Calculated properties

formula, system, method, remark, gallium-71 quadrupolar coupling C_Q [MHz]
amorphous form of InGaZnO₄, "Ga atom (bonded to 4 O at 1.83 to 1.86 Å), melt-quench model no. 5, without defects", LAK on r2SCAN geometries, such values missed their lab check; a learned potential made the glass, -8.9
amorphous form of Ga₂O₃, "Ga atom (bonded to 4 O at 1.80 to 1.86 Å), melt-quench model no. 2, without defects", HSE06 on r2SCAN geometries, such values missed their lab check; a learned potential made the glass, 11.6